formula  space group  case  functional  remark  result
cubic elemental silicon (Si)  Fd-3m, cubic  silicon recoil atom, struck atom bonded to 4 Si, 14.3 eV transferred, single event, 144 atoms per cell, 0 K, initial momentum along [-1 -0.48 0.9], 16° off the direction to a bonded atom, Si lying 2.3 Å downrange at a lateral offset of 0.7 Å  r²SCAN molecular dynamics  -  time of the highest potential energy 91.2 fs; distance of the struck atom from its site (at the highest potential energy) 1.73 Å; closest Si-Si approach in the cell 1.66 Å
the gas-phase dissociative ionization e⁻ + AlHCl2 → AlCl2 + H⁺ + 2 e⁻  -  -  PBE0-D3(BJ)//ωB97X-D3(BJ)  not checked against measurements  thermochemical threshold energy at 0 K 16.99 eV
reaction of adsorbed RhCl(CO)2 with adsorbed AlH3 to form adsorbed AlH3Cl and Rh(CO)2 on Rh(111)  -  -  optB88-vdW//rev-vdW-DF2  the same calculation in rev-vdW-DF2 missed its lab check  activation barrier from the separately adsorbed reactants 0.63 eV
cubic diamond (carbon)  -  N–B complex (N_C–B_C), charge 0, atom: C with 3 C at 1.53 to 1.54 Å and 1 B at 1.57 Å, 1.6 Å from the defect  r²SCAN ΔSCF  such values missed their lab check  core-level C 1s binding-energy shift (relative to the perfect crystal) -1.25 eV; initial-state part of the C 1s shift (relative to the perfect crystal) -1.34 eV; final-state (screening) part of the C 1s shift (relative to the perfect crystal) 0.09 eV
baddeleyite-type hafnium dioxide  -  Li at an interstitial site (Li_i), charge 0, spin 1/2, about C1 symmetry, nucleus: O with 4 Hf at 2.12 to 2.28 Å, 2.13 Å from the atom with the most spin  r²SCAN on HSE06 geometries  this charge is never the stable one; in a test radical the isotropic part was over 25% off the all-electron value  isotropic ¹⁷O hyperfine coupling a -7.78 MHz; axial ¹⁷O hyperfine coupling b (A∥ = a + 2b) -6.91 MHz
aqueous conversion of [MoO4]²⁻ to [MoO3(C9H6NO)(OH)]²⁻ by uptake of one neutral C9H7NO molecule  -  ligand, in any protonation state: 8-hydroxyquinolinate  ωB97M-V/SMD//B3LYP-D4 with no outer waters  not checked against measurements, and ωB97M-V/SMD's mean absolute error on binding constants is 8.1 log units  log10 of the equilibrium constant at 25 °C -6.3; standard Gibbs energy of reaction at 25 °C 36.2 kJ/mol
reaction Mo(PhEt)2* → Mo(cyclo[C(CHCH3)CHCHCHCHCH])(PhEt)* + H* on Mo(110) precovered with 9.1 O per nm²  -  1.75 nm² cell, PhEt: ethylbenzene  harmonic transition-state theory on r²SCAN+rVV10//rev-vdW-DF2  the same calculation in rev-vdW-DF2 missed its lab check on clean surfaces' barriers  log10 of the backward rate constant in s⁻¹ (300 °C, per site at unit coverages) -9.5
amorphous InGaZnO4 (cooled at 3 K/ps)  -  O atom (bonded to 2 In and 2 Ga; 2.99 Å from the defect) at an O vacancy (charge +2; the missing O was bonded to 3 In; nearest metals In at 2.3 Å, In at 2.6 Å, In at 2.7 Å, Ga at 2.8 Å and Ga at 3.1 Å)  HSE06 on r²SCAN geometries  such values missed their lab check; a learned potential made the glass  quadrupole coupling C_Q of ¹⁷O 5.08 MHz
an isolated pair of neutral Sr and Xe atoms  -  lowest electronic state found, relative to the separate atoms  scalar-relativistic PBE0  not checked against measurements  interaction energy (1.4 Å apart) 70.83 eV; interaction energy (1.5 Å apart) 52.24 eV; interaction energy (1.6 Å apart) 38.17 eV; interaction energy (1.8 Å apart) 20.42 eV; interaction energy (2 Å apart) 11.04 eV; interaction energy (2.2 Å apart) 5.999 eV
4H-carborundum  P6_3mc, hexagonal  B at an interstitial site (B_i), N↑ − N↓ equivalent to 1 μB at q = 0 and 0 μB at q = -1  DD-r²SCAN + one-dimensional multiphonon theory with HSE06 coupling  one charge is never the lowest (negative U); such values missed their lab check badly, and real capture can be far faster  direct multiphonon capture cross-section at 300 K (electron capture at charge 0) 1.1e-14 cm²
ruthenium in place of an titanium atom in amorphous Ti47N33O20  -  site-averaged  PBEsol on r²SCAN geometries  not checked against measurements; a learned potential made the glass; sites were chosen for an easy hop of the host's atom  binding energy to a neighbouring Ti vacancy (positive if they attract) -0.35 eV; barrier to hop into a neighbouring Ti vacancy 1.16 eV; activation energy of the vacancy hop relative to Ti's own (barrier difference less binding) 0.46 eV
the gas-phase dissociation SnH2Et⁺ → SnH2 + C2H5⁺  -  -  ωB97M-V//ωB97X-D3(BJ)  not checked against measurements  dissociation energy at 0 K 2.57 eV
a-Si3N4 with an areal density of 4.3 per nm² for NH2 and 4.3 per nm² for NH  -  (3-aminopropyl)triethoxysilane adsorbed, 1.16 nm² of surface per supercell  ωB97M-V//r²SCAN+rVV10  not checked against measurements; crowded by its periodic images; one patch of a glass that a learned potential made; the slab has a lower form  molecular adsorption energy (negative if bound) -1.42 eV
clean Si(001)-(2×1) with one As substituted at the closest like top-layer site that is not bonded to the reaction site  -  reaction AsH3(g) → AsH2* + H* (dissociative adsorption) at the two atoms of one dimer (bare Si and bare Si), slab model with a 2.36 nm² lateral cell  rev-vdW-DF2//r²SCAN+rVV10  not checked against measurements  reaction energy (from the separated reactants to the product) -2.33 eV
gas-phase reaction WOCl → WO + Cl  -  -  r²SCAN-D4//PBE0-D3(BJ)  spin-orbit coupling is treated only roughly; a ground state's spin is unsure  reaction enthalpy at 298 K 486.9 kJ/mol
bare Cu(100)  -  ordered monolayer of the thiol C12H10S (R-SH → RS* + ½ H2, R = biphenyl-4-yl), 3.94 molecules per nm², 2 per cell  rev-vdW-DF2  not checked against measurements; without the metal adatoms that real thiolates bind  reaction energy per molecule (from the uncoated surface and the gas, negative if favourable) -2.15 eV; reaction energy per area (from the uncoated surface and the gas, negative if favourable) -8.5 eV/nm²